Computed values

- PbSn₂Cu₃ (R32, no. 155): r2SCAN density of states within about 0.4 eV of the Fermi level 0.339 states/eV per atom
- Al₃FeMn (Cmcm, no. 63): PBEsol density of states within about 0.4 eV of the Fermi level 0.810 states/eV per atom, spin polarisation near the Fermi level -62.68 %, shear modulus (Hill average) 68.50 GPa, Young's modulus (Hill average) 179.3 GPa, highest zone-centre vibration of the computed cell 399.0 cm⁻¹, largest spin moment on one atom 1.339 μB
- Ir₃Cr (Pm3̄m, no. 221): PBEsol+SOC density of states within about 0.4 eV of the Fermi level 0.801 states/eV per atom, largest spin moment on one atom 1.661 μB, largest orbital moment on one atom, in size 0.051 μB
- Sc2O (Fddd): r2SCAN+D3(BJ)-ATM density of states within about 0.4 eV of the Fermi level 0.608 states/eV per atom
- In₃Hf₂Mg (P4/mmm, no. 123): PBEsol density of states within about 0.4 eV of the Fermi level 0.530 states/eV per atom
- Pt₆ScY₂Ca₃ (C2, no. 5): r2SCAN+SOC density of states within about 0.4 eV of the Fermi level 0.465 states/eV per atom, energy of mixing from CaYPt2 and CaScPt2 in the Amm2 structure 3.701 meV/atom
- Mo₁₀TiTa (C2/m, no. 12): r2SCAN density of states within about 0.4 eV of the Fermi level 0.477 states/eV per atom, highest zone-centre vibration of the computed cell 285.1 cm⁻¹, energy of mixing from TiMo5 and TaMo5 in the Cmmm structure -1.710 meV/atom
- Mo₃Nb₂Si (Cmmm, no. 65): HSE06 density of states within about 0.4 eV of the Fermi level 0.547 states/eV per atom, shear modulus (Hill average) 88.65 GPa, Young's modulus (Hill average) 236.2 GPa, highest zone-centre vibration of the computed cell 322.2 cm⁻¹, energy of mixing from Nb5Si and Mo5Si in the Cmmm structure -47.23 meV/atom, Poisson's ratio (Hill average) 0.332
- MnP-type ZrTe (Pnma): HSE06 density of states within about 0.4 eV of the Fermi level 0.346 states/eV per atom
- Ag₈Zr₃Hf (Immm, no. 71): HSE06 density of states within about 0.4 eV of the Fermi level 0.370 states/eV per atom
- AuAg4In (P2/m): r2SCAN density of states within about 0.4 eV of the Fermi level 0.297 states/eV per atom
- Sc5Nb2O12 (C2/m), -1% biaxial strain in the (100) plane: r2SCAN+D3(BJ) density of states within about 0.4 eV of the Fermi level 0.057 states/eV per atom, energy relative to the unstrained cell 2.086 meV/atom, mean in-plane stress, positive in tension -2.991 GPa
- In₃Hf₂Zn (P2/m, no. 10): r2SCAN density of states within about 0.4 eV of the Fermi level 0.361 states/eV per atom, highest zone-centre vibration of the computed cell 184.6 cm⁻¹
- ZrTi2ZnIn2 (I4/mmm): HSE06 density of states within about 0.4 eV of the Fermi level 0.610 states/eV per atom, highest zone-centre vibration of the computed cell 258.5 cm⁻¹
- Ga2NAs (Pmc21): PBEsol density of states within about 0.4 eV of the Fermi level 0.064 states/eV per atom
- YZnMgSi₂ (Pmmm, no. 47): HSE12 density of states within about 0.4 eV of the Fermi level 0.234 states/eV per atom, highest zone-centre vibration of the computed cell 484.5 cm⁻¹